Crystal	Symmetry	Theory	Result
CaPt5	P6/mmm	BLYP	computed band gap 0.00 eV
HfZrTi₂Mo₈	P3m1, No. 156	PET-OMat-S (machine-learned potential)	energy of formation -0.05 eV/atom
AlAgCu₂	P3̄m1, No. 164	GGA-PBEsol	volume 13.7 Å³/atom
MgZnTe₂	P4̄m2, No. 115	GGA-PBEsol	density 4.696 g/cm³; mean distance to the nearest neighbour 2.676 Å; lattice constant a 4.393 Å; lattice constant c 6.320 Å; mean distance from the Mg site to its 4 nearest neighbours 2.770 Å